RbNaMg₂H₆ in P4/mmm was studied in r2SCAN, where its calculated Eg (direct) equals 3.95 eV.

Ca4PtO6 in C2/m was studied in r2SCAN, where its calculated Eg (direct) equals 2.38 eV.

Within r2SCAN+rVV10, ordered Mg₀.₅Zn₀.₅O in P3₁21 is found to have a total magnetic moment per atom of 0.00 μB per atom.

Within our DFT code (PBEsol), Si: silicon with 1 Cu, 1 Si and 2 H added, in charge state +1, structure 165933 is found to have an energy relative to the initial configuration of -1.89 eV.

Within PBE, fcc Pd (spin-restricted) is found to have an enthalpy of formation of 0.00 eV atom⁻¹.

Ba₇Al₁₀ in R3̄m was studied in PBE, where its ρ equals 3.92 g/cm3, its formation energy ΔEcp relative to the most competing phases equals -4 meV/atom, its cohesive energy Ec equals 3.04 eV atom⁻¹ and its density of states at the Fermi energy equals 0.36 per eV per atom.

Cs₃As₂Cl₉ in P3̄m1 was studied in r2SCAN+rVV10, where its mean atomic volume equals 29.5 A^3/atom.

KScMo2O8 in P-3m1 was studied in r2SCAN, where its mean atomic volume equals 17.4 A^3/atom.

Within HSE06, Ac₃SbS₃ in R3c is found to have a calculated Eg (direct) of 1.28 eV.

Within r2SCAN, LiCaPtSn in F4̄3m is found to have a ρ of 7.80 g/cm3, a formation energy ΔEcp relative to the most competing phases of 62 meV/atom, a cohesive energy Ec of 3.91 eV atom⁻¹ and a density of states at the Fermi energy of 0.45 per eV per atom.

barium in Ga₂₆In₁₀N₃₆ of thickness 10 nm was studied in VASP (PBE+U), where its transition level referenced to the VBM equals 1.030 eV, its electron capture barrier equals 0.324 eV, its log₁₀ of the SRH-limited carrier lifetime equals -5.82 s and its η_IQE at 1000 A cm⁻² equals 53.5 %.

Within r2SCAN, the (151) ScNiSi₃ surface in Cmmm (spin-restricted) is found to have a surface energy of 1.69 J/m2.